Formula	Space group	Functional	Result
Ag4In2Mg3Zn2	#164	r2SCAN meta-GGA	states at the Fermi level per eV per atom of its element (Ag 4d) 0.030; states at the Fermi level per eV per atom of its element (Zn 3d) 0.003; states at the Fermi level per eV per atom of its element (In 5s) 0.066; states at the Fermi level per eV per atom of its element (In 5p) 0.36
AgGe4Pd3Sr2	#115	r2SCAN meta-GGA	states at the Fermi level per eV per atom of its element (Sr 4d) 0.43; states at the Fermi level per eV per atom of its element (Pd 4d) 0.28; states at the Fermi level per eV per atom of its element (Ag 4d) 0.11; states at the Fermi level per eV per atom of its element (Ge 4s) 0.055; states at the Fermi level per eV per atom of its element (Ge 4p) 0.56